Calculated properties

RPBE//rev-vdW-DF2 predicts that AlH(CH₃)₂(ads) → Al(CH₃)₂(ads) + H(ads) on iPr-amd-precovered (1.2 nm⁻²) Al/Ni-terminated NiAl(110) (1.64 nm² cell, iPr-amd: N,N'-diisopropylacetamidinate) has a forward barrier E_a,fwd, referenced to the adsorbed reactant of 0.09 eV, an E_a,rev (from separately adsorbed products) of 0.21 eV and a transition-state energy relative to the gas-phase reactant of -0.53 eV.
rev-vdW-DF2 predicts that CCHCHCHCO* → CHCHCHC* + CO* on Pt(111) (remark: this method missed its lab check) has a forward barrier E_a,fwd, referenced to the adsorbed reactant of 0.55 eV.
optB88-vdW//rev-vdW-DF2 gives Si₂Cl₆* splitting into 2 SiCl₃* on Si-terminated CoSi₂(111) precovered with 5.4 Co per nm² (1.12 nm² cell) (remark: the same calculation in rev-vdW-DF2 missed its lab check on clean surfaces' barriers; the path may rise further; only an estimate, as no saddle converged) a forward barrier E_a,fwd, referenced to the adsorbed reactant of 0.10 eV and a transition-state energy relative to the gas-phase reactant of -1.13 eV.
optB88-vdW//rev-vdW-DF2 gives the reaction Cu(iPr-amd)* → Cu(CH3CH(CH2)NC(CH3)NCH(CH3)CH3)* + H* on Al-terminated θ-CuAl2(001) precovered with 1.1 iPr-amd per nm² (1.83 nm² cell, iPr-amd: N,N'-diisopropylacetamidinate) (remark: the same calculation in rev-vdW-DF2 missed its lab check on clean surfaces' barriers) a forward barrier E_a,fwd, referenced to the adsorbed reactant of 1.67 eV, a transition-state energy relative to the gas-phase reactant of -3.01 eV and a ΔΔE_TS (covered − clean, each vs. gas phase) of -0.08 eV.